Simulation summary

Compound  Symmetry  Theory  Bulk modulus [GPa]
RhCo3Si4  R3  MACE-MPA-0 (machine-learned potential)  240